Calculated properties

formula	system	functional	remark	result
a 3-atom Fe cluster on Mo(110)	lowest form found, unreacted with the surface	RPBE	the same calculation in r2SCAN+rVV10 missed its lab check	cluster binding energy per atom vs. separated adatoms on the surface (positive = bound) 0.19 eV; energy required to detach a single atom from the cluster onto the bare surface as an isolated adatom 0.32 eV; ΔE per atom relative to bulk metal 0.31 eV; cohesive energy per atom of the adsorbed cluster, including its bonding to the surface, vs. free atoms (positive = bound) 3.96 eV
cluster of 3 Cu atoms on the bare InP(110) surface	lowest-energy geometry found, no chemical reaction with the support	GGA-PBEsol	the same calculation in r2SCAN+rVV10 missed its lab check; an atom lies within the surface; may include a change of the surface itself; includes the cost of raising sunken adatoms to the surface; the intact adatom is only metastable; rests on an intact structure that is metastable against reacting with the surface; the flat form isn't level	cluster binding energy per atom vs. separated adatoms on the surface (positive = bound) 0.37 eV
a 3-atom Mn cluster on bare β-Si3N4(0001)	lowest form found, unreacted with the surface	r²SCAN+rVV10	this method missed its lab check; the surface is metastable, as it has a lower form	cluster binding energy per atom vs. separated adatoms on the surface (positive = bound) -0.43 eV; energy required to detach a single atom from the cluster onto the bare surface as an isolated adatom 0.07 eV; cohesive energy per atom of the adsorbed cluster, including its bonding to the surface, vs. free atoms (positive = bound) 4.06 eV
cluster of 3 Sb atoms on the bare TaC(100) surface	lowest-energy geometry found, no chemical reaction with the support	RPBE	the same calculation in r2SCAN+rVV10 missed its lab check	cluster binding energy per atom vs. separated adatoms on the surface (positive = bound) -0.26 eV; energy required to detach a single atom from the cluster onto the bare surface as an isolated adatom 0.01 eV; cohesive energy per atom of the adsorbed cluster, including its bonding to the surface, vs. free atoms (positive = bound) 2.36 eV
Mo_4/h-La2O3(0001) (bare)	lowest-energy geometry found, no chemical reaction with the support	r²SCAN+rVV10	this method missed its lab check; a much lower form may have been missed; the flat form isn't level	cluster binding energy per atom vs. separated adatoms on the surface (positive = bound) 2.39 eV; energy required to detach a single atom from the cluster onto the bare surface as an isolated adatom 3.14 eV; ΔE per atom relative to bulk metal 2.79 eV; cohesive energy per atom of the adsorbed cluster, including its bonding to the surface, vs. free atoms (positive = bound) 3.20 eV; reaction energy for dissociation into adsorbed fragments of 2 and 2 atoms 3.00 eV
Co ad-cluster of 2 atoms on Si(111) with full H termination, one H to each top Si atom	lowest-energy structure found, surface reactions included	HSE06+D3(BJ)//r²SCAN+rVV10	the same calculation in r2SCAN+rVV10 missed its lab check; an atom lies within the surface; the lowest form lies wholly beneath the top layer; it reacts with the surface, and a lower structure may well be missing	cluster binding energy per atom vs. separated adatoms on the surface (positive = bound) 0.10 eV; cohesive energy per atom of the adsorbed cluster, including its bonding to the surface, vs. free atoms (positive = bound) 2.30 eV
4-atom Mg cluster on bare β-Mo2N(001)	lowest-energy geometry found, no chemical reaction with the support	GGA-PBEsol	the same calculation in r2SCAN+rVV10 missed its lab check; a larger cell may hold a lower, longer shape	cluster binding energy per atom vs. separated adatoms on the surface (positive = bound) 0.30 eV; energy required to detach a single atom from the cluster onto the bare surface as an isolated adatom 0.54 eV; ΔE per atom relative to bulk metal -0.43 eV; cohesive energy per atom of the adsorbed cluster, including its bonding to the surface, vs. free atoms (positive = bound) 2.14 eV; reaction energy for dissociation into adsorbed fragments of 2 and 2 atoms 0.72 eV
3-atom Mn cluster on clean W2N(001) in the tetragonal β-Mo2N structure type	lowest-energy structure found, surface reactions included	r²SCAN+rVV10	this method missed its lab check; it reacts with the surface, and a lower structure may well be missing; the slab's magnetism may be an artefact; the surface is metastable, as it has a lower form	cluster binding energy per atom vs. separated adatoms on the surface (positive = bound) 0.18 eV; cohesive energy per atom of the adsorbed cluster, including its bonding to the surface, vs. free atoms (positive = bound) 4.01 eV
a 4-atom Mn cluster on α-cristobalite SiO2(101) with 4.9 F per nm²	lowest form found, unreacted with the surface	r²SCAN+rVV10	this method missed its lab check; rests on an intact structure that is metastable against reacting with the surface; the flat form isn't level	cluster binding energy per atom vs. separated adatoms on the surface (positive = bound) 1.04 eV; energy required to detach a single atom from the cluster onto the bare surface as an isolated adatom 1.61 eV; cohesive energy per atom of the adsorbed cluster, including its bonding to the surface, vs. free atoms (positive = bound) 1.19 eV; reaction energy for dissociation into adsorbed fragments of 2 and 2 atoms 2.03 eV
a 2-atom Rh cluster on bare monoclinic WO3(001)	lowest form found, unreacted with the surface	rev-vdW-DF2	the same calculation in r2SCAN+rVV10 missed its lab check; an atom lies within the surface; a cluster changed between flat and heaped in this method	cluster binding energy per atom vs. separated adatoms on the surface (positive = bound) 0.08 eV; energy required to detach a single atom from the cluster onto the bare surface as an isolated adatom 0.15 eV; ΔE per atom relative to bulk metal 2.65 eV; cohesive energy per atom of the adsorbed cluster, including its bonding to the surface, vs. free atoms (positive = bound) 3.46 eV
a 2-atom Pt cluster on monolayer MoSe2	lowest form found, unreacted with the surface	GGA-PBEsol	the same calculation in r2SCAN+rVV10 missed its lab check; the flat form isn't level	cluster binding energy per atom vs. separated adatoms on the surface (positive = bound) 0.05 eV; energy required to detach a single atom from the cluster onto the bare surface as an isolated adatom 0.09 eV; ΔE per atom relative to bulk metal 2.94 eV
2-atom Sb cluster on the Ag(111) surface	lowest-energy geometry found, no chemical reaction with the support	r²SCAN+rVV10	this method missed its lab check	cluster binding energy per atom vs. separated adatoms on the surface (positive = bound) 0.24 eV; energy required to detach a single atom from the cluster onto the bare surface as an isolated adatom 0.47 eV; cohesive energy per atom of the adsorbed cluster, including its bonding to the surface, vs. free atoms (positive = bound) 2.93 eV
cluster of 2 Re atoms on the bare NiAl(110) surface	lowest-energy geometry found, no chemical reaction with the support	RPBE	the same calculation in r2SCAN+rVV10 missed its lab check	cluster binding energy per atom vs. separated adatoms on the surface (positive = bound) 0.80 eV; energy required to detach a single atom from the cluster onto the bare surface as an isolated adatom 1.60 eV; ΔE per atom relative to bulk metal 2.90 eV; cohesive energy per atom of the adsorbed cluster, including its bonding to the surface, vs. free atoms (positive = bound) 4.15 eV
Pd_6 cluster on 1L-MoTe2	lowest-energy geometry found, no chemical reaction with the support	r²SCAN+rVV10	this method missed its lab check	cluster binding energy per atom vs. separated adatoms on the surface (positive = bound) 0.23 eV; energy required to detach a single atom from the cluster onto the bare surface as an isolated adatom 0.36 eV; cohesive energy per atom of the adsorbed cluster, including its bonding to the surface, vs. free atoms (positive = bound) 3.10 eV
a 3-atom Re cluster on Al(111)	lowest form found, unreacted with the surface	RPBE	the same calculation in r2SCAN+rVV10 missed its lab check; rests on an intact structure that is metastable against reacting with the surface	cluster binding energy per atom vs. separated adatoms on the surface (positive = bound) 1.02 eV; energy required to detach a single atom from the cluster onto the bare surface as an isolated adatom 1.53 eV; ΔE per atom relative to bulk metal 2.17 eV; cohesive energy per atom of the adsorbed cluster, including its bonding to the surface, vs. free atoms (positive = bound) 4.87 eV
a 2-atom Pd cluster on a free monolayer of MoS2, with one top S in 16 missing	lowest form found, unreacted with the surface	HSE06+D3(BJ)//r²SCAN+rVV10	the same calculation in r2SCAN+rVV10 missed its lab check; each separated part has a vacancy of its own; the flat form isn't level	cluster binding energy per atom vs. separated adatoms on the surface (positive = bound) -0.98 eV; energy required to detach a single atom from the cluster onto the bare surface as an isolated adatom -1.97 eV
Co_3 on clean distorted-cubic TaN(100)	lowest-energy geometry found, no chemical reaction with the support	r²SCAN+rVV10	this method missed its lab check; the intact adatom is only metastable; the slab's magnetism may be an artefact; a soft, vacancy-free slab, unlike the real crystal	cluster binding energy per atom vs. separated adatoms on the surface (positive = bound) 0.62 eV; energy required to detach a single atom from the cluster onto the bare surface as an isolated adatom 0.91 eV
5-atom Nb cluster on the bare α-Al2O3(0001) surface	lowest-energy geometry found, no chemical reaction with the support	r²SCAN+rVV10	this method missed its lab check; the flat form isn't level	cluster binding energy per atom vs. separated adatoms on the surface (positive = bound) 1.64 eV; energy required to detach a single atom from the cluster onto the bare surface as an isolated adatom 2.30 eV; ΔE per atom relative to bulk metal 1.95 eV; cohesive energy per atom of the adsorbed cluster, including its bonding to the surface, vs. free atoms (positive = bound) 4.81 eV; reaction energy for dissociation into adsorbed fragments of 3 and 2 atoms 2.94 eV
cluster of 3 Re atoms on the bare TiC(100) surface	lowest-energy geometry found, no chemical reaction with the support	r²SCAN+rVV10	this method missed its lab check	cluster binding energy per atom vs. separated adatoms on the surface (positive = bound) 0.75 eV; energy required to detach a single atom from the cluster onto the bare surface as an isolated adatom 1.61 eV; ΔE per atom relative to bulk metal 2.58 eV; cohesive energy per atom of the adsorbed cluster, including its bonding to the surface, vs. free atoms (positive = bound) 5.38 eV
Bi_2 on hydroxylated monoclinic HfO2(-111), terminal OH density 2.3 nm⁻², bridging OH density 2.3 nm⁻²	lowest-energy geometry found, no chemical reaction with the support	rev-vdW-DF2	the same calculation in r2SCAN+rVV10 missed its lab check	cluster binding energy per atom vs. separated adatoms on the surface (positive = bound) 1.10 eV; energy required to detach a single atom from the cluster onto the bare surface as an isolated adatom 2.19 eV; cohesive energy per atom of the adsorbed cluster, including its bonding to the surface, vs. free atoms (positive = bound) 1.90 eV
a 5-atom Al cluster on bare RuO2(110)	lowest form found, unreacted with the surface	RPBE	the same calculation in r2SCAN+rVV10 missed its lab check; a larger cell may hold a lower, longer shape; rests on an intact structure that is metastable against reacting with the surface; the slab's magnetism may be an artefact; the flat form isn't level	cluster binding energy per atom vs. separated adatoms on the surface (positive = bound) 0.14 eV; energy required to detach a single atom from the cluster onto the bare surface as an isolated adatom 0.44 eV; ΔE per atom relative to bulk metal -0.89 eV; cohesive energy per atom of the adsorbed cluster, including its bonding to the surface, vs. free atoms (positive = bound) 4.05 eV; reaction energy for dissociation into adsorbed fragments of 3 and 2 atoms -0.05 eV
6-atom Nb nanocluster on a single-layer 1T-PtSe2 nanosheet	lowest-energy geometry found, no chemical reaction with the support	GGA-PBEsol	the same calculation in r2SCAN+rVV10 missed its lab check; an atom lies within the surface; includes the cost of undoing the adatoms' reaction with the surface; a much lower form may have been missed; a larger cell may hold a lower, longer shape; includes a reaction with the surface; rests on an intact structure that is metastable against reacting with the surface; the flat form isn't level	cluster binding energy per atom vs. separated adatoms on the surface (positive = bound) -0.99 eV
Sb_4 on Ru(0001)-(2×2)-O (0.25 ML, hcp sites)	lowest-energy geometry found, no chemical reaction with the support	GGA-PBEsol	the same calculation in r2SCAN+rVV10 missed its lab check	cluster binding energy per atom vs. separated adatoms on the surface (positive = bound) -0.23 eV; energy required to detach a single atom from the cluster onto the bare surface as an isolated adatom -0.85 eV; cohesive energy per atom of the adsorbed cluster, including its bonding to the surface, vs. free atoms (positive = bound) 4.16 eV
4-atom iron cluster supported on the bare (10-10) surface of wurtzite ZnO	lowest-energy geometry found, no chemical reaction with the support	GGA-PBEsol	the same calculation in r2SCAN+rVV10 missed its lab check; the flat form isn't level	cluster binding energy per atom vs. separated adatoms on the surface (positive = bound) 1.19 eV; ΔE per atom relative to bulk metal 1.90 eV; cohesive energy per atom of the adsorbed cluster, including its bonding to the surface, vs. free atoms (positive = bound) 3.75 eV